Computed values

When S at the asymmetric 35.4° grain boundary (1 -4 1)/(-11 -4 5) (Σ27) in L12 Al3Sc (lowest arrangement found, 1.88 solute atoms per nm²) is calculated with r2SCAN (remark: not checked against measurements; the solute changed the boundary's structure; counted from an added atom in the bulk, though it's lower there on a host's site; a lower structure may exist), the segregation energy from an interstitial site in bulk Al3Sc (negative if bound) (mean per solute atom) is -3.81 eV.